Simulation summary

LaNa₂BiS₄ (space group P1̄, #2), -3% strain applied along the [001] axis by PBEsol → volume 23.7 Å³ per atom
CdHfO₃ (space group R3̄, #148) by PBEsol → calculated band gap 2.94 eV
Ga2AlAs2Bi (space group P3m1) by GAM → bulk modulus 42 GPa
K₂BrI (space group P4/mmm, #123) by PBEsol+D3 → elastic Debye temperature 160.1 K